Relaxed structures from a DFT study of the reaction MoO2Br2* → MoO2Br* + Br* on Si-terminated Mo3Si(110) precovered with 7.4 Cl per nm²

They can include metastable forms and reference structures, such as a clean host or a free molecule. Learned potentials proposed many of the starting structures, and made any amorphous part.

A slab (Cl10Mo48Si24), relaxed in rev-vdW-DF2 with the first 32 atoms held:
82
Lattice="11.9807 0 0 -3.9936 11.2955 0 0 0 22.5" pbc="T T F"
Si 5.99 0 6
Si 9.984 1.412 6
Si 1.997 2.824 6
Si 5.99 4.236 6
Si -1.997 5.648 6
Si 1.997 7.06 6
Si 5.99 8.472 6
Si -1.997 9.884 6
Mo 0.499 0.706 6.865
Mo 3.494 0.706 6.865
Mo -0.499 3.53 6.865
Mo 8.486 3.53 6.865
Mo 4.493 6.354 6.865
Mo 7.488 6.354 6.865
Mo 0.499 9.178 6.865
Mo 3.494 9.178 6.865
Mo 7.987 0.706 7.729
Mo 5.99 2.118 7.729
Mo 3.994 3.53 7.729
Mo 1.997 4.942 7.729
Mo 0 6.354 7.729
Mo -1.997 7.766 7.729
Mo 7.987 9.178 7.729
Mo 5.99 10.589 7.729
Mo 1.498 2.118 8.594
Mo 10.483 2.118 8.594
Mo 6.489 4.942 8.594
Mo 9.485 4.942 8.594
Mo 2.496 7.766 8.594
Mo 5.491 7.766 8.594
Mo -1.498 10.589 8.594
Mo 1.498 10.589 8.594
Si 11.975 0 9.416
Si 3.988 1.438 9.424
Si 7.974 2.824 9.444
Si 0.002 4.237 9.438
Si 3.997 5.649 9.429
Si 8.004 7.065 9.439
Si 0.018 8.459 9.422
Si 4.005 9.891 9.431
Mo 9.42 0.664 10.316
Mo 6.529 0.767 10.324
Mo -1.428 6.42 10.339
Mo -2.526 9.092 10.324
Mo 6.554 9.246 10.306
Mo 5.449 3.462 10.388
Mo 2.53 3.642 10.359
Mo 1.437 6.244 10.38
Mo 1.99 0.673 11.069
Mo -0.012 2.109 11.132
Mo 7.989 4.951 11.092
Mo 6.014 6.382 11.127
Mo 4.004 7.776 11.108
Mo 2.009 9.203 11.092
Mo 0.009 10.593 11.13
Mo 9.984 3.519 11.164
Mo 4.393 1.902 12.02
Mo -0.393 7.966 12.041
Mo 4.4 10.493 12.043
Mo 7.573 10.684 11.995
Mo 7.604 2.196 12.076
Mo 3.611 5.2 12.08
Mo 8.393 7.698 12.111
Mo 0.339 4.68 12.255
Si 1.98 2.741 12.653
Si 9.965 5.642 12.673
Si 2.01 7.101 12.696
Si 6.055 8.536 12.729
Si 6.033 0.018 12.844
Si 9.955 1.353 12.801
Si 6.079 4.277 12.756
Si -2.012 9.864 12.793
Cl 3.217 2.192 14.349
Cl 7.223 3.174 14.414
Cl 4.663 5.115 14.367
Cl 9.08 6.541 14.449
Cl 0.718 7.8 14.358
Cl 4.894 9.278 14.442
Cl 0.389 4.573 14.615
Cl 10.495 1.385 14.833
Cl -2.117 10.296 14.852
Cl 1.807 11.052 14.921
